Computed values

* In3AgCu2La3 [P-62m]: r2SCAN meta-GGA 4d orbital population per Ag atom (occupied states) 9.7, Ag 4d-band center vs. E_F (occupied states) -5.32 eV, 5s orbital population per In atom (occupied states) 1.2, In 5s-band center vs. E_F (occupied states) -5.57 eV, 5p orbital population per In atom (occupied states) 2.3, In 5p-band center vs. E_F (occupied states) -2.03 eV
* GaFeCu2 [P4/mmm]: r2SCAN meta-GGA 4p orbital population per Ga atom (occupied states) 2.7, Ga 4p-band center vs. E_F (occupied states) -4.11 eV
* Ti4IrGa [C2/m]: r2SCAN meta-GGA 4p orbital population per Ga atom (occupied states) 2.7, Ga 4p-band center vs. E_F (occupied states) -2.91 eV
* Au2InTe [P4/mmm]: r2SCAN meta-GGA 5s orbital population per Te atom (occupied states) 1.9, Te 5s-band center vs. E_F (occupied states) -11.89 eV, 5p orbital population per Te atom (occupied states) 4.2, Te 5p-band center vs. E_F (occupied states) -3.91 eV
* NH4SnSO4F [P2_1/c]: r2SCAN+rVV10 5p orbital population per Sn atom (occupied states) 1.0, centre of gravity of the occupied Sn 5p states with respect to the top of the valence band -3.29 eV, 3p orbital population per S atom (occupied states) 1.2, centre of gravity of the occupied S 3p states with respect to the top of the valence band -6.66 eV, 2p orbital population per O atom (occupied states) 4.9, centre of gravity of the occupied O 2p states with respect to the top of the valence band -3.45 eV
* Ba3Au5 [Cmcm]: r2SCAN meta-GGA 5p orbital population per Ba atom (occupied states) 6.0, Ba 5p-band center vs. E_F (occupied states) -14.13 eV, 5d orbital population per Au atom (occupied states) 9.8, Au 5d-band center vs. E_F (occupied states) -4.47 eV
* Ag3(NO3)2(SCN) [P-1]: r2SCAN meta-GGA 4d orbital population per Ag atom (occupied states) 9.9, centre of gravity of the occupied Ag 4d states with respect to the top of the valence band -2.25 eV, 2p orbital population per C atom (occupied states) 2.1, centre of gravity of the occupied C 2p states with respect to the top of the valence band -4.98 eV, 2p orbital population per N atom (occupied states) 2.4, centre of gravity of the occupied N 2p states with respect to the top of the valence band -6.89 eV
* Cu2PdMg3Y3 [P-62m]: r2SCAN meta-GGA 4d orbital population per Y atom (occupied states) 2.3, Y 4d-band center vs. E_F (occupied states) -1.71 eV, 4d orbital population per Pd atom (occupied states) 9.6, Pd 4d-band center vs. E_F (occupied states) -3.38 eV, 3d orbital population per Cu atom (occupied states) 9.7, Cu 3d-band center vs. E_F (occupied states) -3.19 eV
* Y2NiGa [P21/m]: r2SCAN meta-GGA 4d orbital population per Y atom (occupied states) 2.0, Y 4d-band center vs. E_F (occupied states) -1.70 eV, 3d orbital population per Ni atom (occupied states) 8.8, Ni 3d-band center vs. E_F (occupied states) -1.76 eV, 4s orbital population per Ga atom (occupied states) 1.2, Ga 4s-band center vs. E_F (occupied states) -6.37 eV
* Al4Au3RhLa2 [P-4m2]: r2SCAN meta-GGA 5d orbital population per La atom (occupied states) 2.1, La 5d-band center vs. E_F (occupied states) -2.41 eV, 4f orbital population per La atom (occupied states) 0.2, La 4f-band center vs. E_F (occupied states) -1.93 eV, 4d orbital population per Rh atom (occupied states) 8.5, Rh 4d-band center vs. E_F (occupied states) -2.42 eV
* Al3ZnY2 [P6_3/mmc]: r2SCAN meta-GGA 4d orbital population per Y atom (occupied states) 2.3, Y 4d-band center vs. E_F (occupied states) -1.87 eV, 3d orbital population per Zn atom (occupied states) 9.9, Zn 3d-band center vs. E_F (occupied states) -7.46 eV, 3p orbital population per Al atom (occupied states) 2.4, Al 3p-band center vs. E_F (occupied states) -3.04 eV
* ZnPt6Ba2Ge [C2/m]: r2SCAN meta-GGA 5p orbital population per Ba atom (occupied states) 6.0, Ba 5p-band center vs. E_F (occupied states) -12.97 eV, 5d orbital population per Pt atom (occupied states) 9.2, Pt 5d-band center vs. E_F (occupied states) -2.77 eV, 3d orbital population per Zn atom (occupied states) 10, Zn 3d-band center vs. E_F (occupied states) -7.03 eV
* Li3In2P3O12 [P2_1/c]: r2SCAN meta-GGA 2p orbital population per O atom (occupied states) 5.0, centre of gravity of the occupied O 2p states with respect to the top of the valence band -2.57 eV
* Rb2Se2O7 [C2/c]: r2SCAN meta-GGA 4p orbital population per Rb atom (occupied states) 6.0, centre of gravity of the occupied Rb 4p states with respect to the top of the valence band -7.63 eV, 4p orbital population per Se atom (occupied states) 1.5, centre of gravity of the occupied Se 4p states with respect to the top of the valence band -4.82 eV, 2p orbital population per O atom (occupied states) 4.9, centre of gravity of the occupied O 2p states with respect to the top of the valence band -1.82 eV
* ZnAuPt2Sc4 [R-3m]: r2SCAN meta-GGA 3d orbital population per Sc atom (occupied states) 1.9, Sc 3d-band center vs. E_F (occupied states) -2.47 eV, 5d orbital population per Pt atom (occupied states) 9.0, Pt 5d-band center vs. E_F (occupied states) -3.67 eV, 5d orbital population per Au atom (occupied states) 9.6, Au 5d-band center vs. E_F (occupied states) -5.44 eV
* Au3K2RbSb2 [R-3m]: r2SCAN+rVV10 5s orbital population per Sb atom (occupied states) 1.7, centre of gravity of the occupied Sb 5s states with respect to the top of the valence band -8.62 eV, 5p orbital population per Sb atom (occupied states) 4.2, centre of gravity of the occupied Sb 5p states with respect to the top of the valence band -1.73 eV
* Ni2MgLaGe2 [P-3m1]: r2SCAN meta-GGA 5d orbital population per La atom (occupied states) 2.2, La 5d-band center vs. E_F (occupied states) -2.27 eV, 4f orbital population per La atom (occupied states) 0.2, La 4f-band center vs. E_F (occupied states) -1.59 eV, 3d orbital population per Ni atom (occupied states) 8.9, Ni 3d-band center vs. E_F (occupied states) -1.95 eV
* FeSrF5 [P2_1/c]: r2SCAN+U 3d orbital population per Fe atom (occupied states) 5.5, centre of gravity of the occupied Fe 3d states with respect to the top of the valence band -5.11 eV, 2p orbital population per F atom (occupied states) 5.7, centre of gravity of the occupied F 2p states with respect to the top of the valence band -2.09 eV
* GaBa2LiO4 [P2_1/m]: r2SCAN meta-GGA 2p orbital population per O atom (occupied states) 5.3, centre of gravity of the occupied O 2p states with respect to the top of the valence band -1.33 eV
* HfGeSi [Cmcm]: r2SCAN meta-GGA 3p orbital population per Si atom (occupied states) 2.7, Si 3p-band center vs. E_F (occupied states) -4.17 eV
* CeNi4PdH7 [F-43m]: r2SCAN meta-GGA 5d orbital population per Ce atom (occupied states) 2.1, Ce 5d-band center vs. E_F (occupied states) -4.00 eV, 4f orbital population per Ce atom (occupied states) 1.2, Ce 4f-band center vs. E_F (occupied states) -0.34 eV, 3d orbital population per Ni atom (occupied states) 8.9, Ni 3d-band center vs. E_F (occupied states) -2.00 eV
* Al3La8Ge9 [C2/m]: r2SCAN meta-GGA 4s orbital population per Ge atom (occupied states) 1.4, Ge 4s-band center vs. E_F (occupied states) -8.16 eV, 4p orbital population per Ge atom (occupied states) 2.8, Ge 4p-band center vs. E_F (occupied states) -2.32 eV
* La2CN3I [Cmmm]: r2SCAN meta-GGA 5d orbital population per La atom (occupied states) 1.5, centre of gravity of the occupied La 5d states with respect to the top of the valence band -2.74 eV, 4f orbital population per La atom (occupied states) 0.2, centre of gravity of the occupied La 4f states with respect to the top of the valence band -1.55 eV, 2p orbital population per C atom (occupied states) 1.9, centre of gravity of the occupied C 2p states with respect to the top of the valence band -5.50 eV
* GaZnPd2Sr [I-4m2]: r2SCAN meta-GGA 4d orbital population per Pd atom (occupied states) 9.5, Pd 4d-band center vs. E_F (occupied states) -3.22 eV, 3d orbital population per Zn atom (occupied states) 10, Zn 3d-band center vs. E_F (occupied states) -7.42 eV, 4s orbital population per Ga atom (occupied states) 1.5, Ga 4s-band center vs. E_F (occupied states) -6.33 eV